First-principles data

compound	space group	theory	bulk modulus [GPa]
AuF₂ (gold fluoride)	Immm	DFT (r2SCAN)	32
WFe4B2P	I4/mcm	DFT (r2SCAN)	207